We ran r²SCAN on r²SCAN+rVV10 geometries on a Sn atom (in C6H18N3Sn; bonded to 3 N, and to Ge of the surface) of reacted Sn(NMe2)4 (split into C6H18N3Sn (on Ge and Si) and C2H6N (on Si)) on uncovered (100) face of Si$_{0.5}$Ge$_{0.5}$, reconstructed into asymmetric dimers with primitive (2×2) periodicity (coverage 0.82 per nm²) (remark: one random arrangement of the alloy; other products may be lower) and found that its Bader charge of Sn (ground state) is 1.47 e, its Bader charge of Sn (with the core hole, counting its charge) is 1.57 e and its adsorbate's gain of Bader electrons with the core hole (which overstates the charge transfer) is 0.49. We ran HSE06 on r²SCAN geometries on an O atom (bonded to 4 Ga; to 3 Ga without the defect; 3.77 Å from the defect) at an O vacancy with one H 2.4 Å away (charge -1; as H on metal; the missing O was bonded to 4 Ga; the metals nearest to the vacant site are Ga at 1.2 Å, Ga at 1.5 Å, Ga at 3.2 Å, Ga at 3.4 Å and Ga at 3.4 Å) in amorphous Ga2O3 (remark: such values missed their lab check; a learned potential made the glass; metals trap two of the electrons) and found that its quadrupole coupling C_Q of ¹⁷O is 2.87 MHz. We ran PBEsol on r²SCAN+rVV10 geometries on a wurtzite AlN(0001) thin-film capacitor with its top and bottom Pt(111) electrodes shorted together (8 cation planes thick, fcc Pt strained to fit the film, abrupt single-domain model, with 1 N removed and 1 O added for each outermost cation at its top interface, at the bottom electrode) (remark: the same calculation in r2SCAN+rVV10 missed its lab check; an electrode reconstructed; includes any change in the interface's bonding) and found that its change in the electron barrier on polarization switching (pointing away from the electrode minus toward it) is -0.06 eV. When a freestanding 0.2-nm-thick (010)-oriented thin film of Ru$_{2}$Si in Pnma, No. 62 (1 atomic layer, 300 K, current along [100]) is calculated with PBEsol on rescaled r²SCAN geometries (remark: not checked against measurements), the ballistic conductance per width (Fermi level shifted by -0.2 eV) is 4.61 G₀/nm, the ballistic conductance per width (Fermi level shifted by -0.1 eV) is 4.35 G₀/nm, the ballistic conductance per width (Fermi level shifted by +0.1 eV) is 3.05 G₀/nm and the ballistic conductance per width (Fermi level shifted by +0.2 eV) is 3.41 G₀/nm. We ran r²SCAN on Pd on Zr's site in monoclinic ZrO2 in P21/c (net spin 0 μB at charge 0 and 1 μB at charge -1) (remark: from an extrapolated curve; such barriers missed their lab check, and real ones can be far lower) and found that its classical capture barrier from the configuration-coordinate curves (electron capture at charge 0) is 0.45 eV. When the reaction WBr5(g) + 5 Zn(C2H5)2(g) → W(s) + 5 Zn(C2H5)Br(g) + 5 C2H4(g) + 5/2 H2(g) is calculated with ωB97M(2) with measured sublimation enthalpies (remark: the same calculation in ωB97M-V missed its lab check), the reaction enthalpy at 298 K is -1.32 eV. We ran PBEsol on HSE06 geometries on the Si–Y complex (Si$_\text{La}$–Y$_\text{La}$) in hexagonal lanthanum(III) oxide in P-3m1, No. 164 (charge 0, spin 1/2, about Cs symmetry, nucleus: Si with 4 O at 1.64 to 1.68 Å, 1 Y at 3.19 Å and 2 La at 3.24 Å, part of the defect, 3.19 Å from the atom with the most spin) (remark: this charge is never the stable one) and found that its net spin on the atom (in its Voronoi cell) is 0.004 electrons. When La on Hf's site next to W on Hf's site in HfZrO4 in Pc (polar orthorhombic phase, Hf and Zr in alternate (001) planes, charge -1, spin 1, about C1 symmetry, nucleus: W with 7 O at 2.02 to 2.19 Å, part of the defect and with the most spin) is calculated with r²SCAN on HSE06 geometries, the net spin on the atom (in its Voronoi cell) is 1.466 electrons.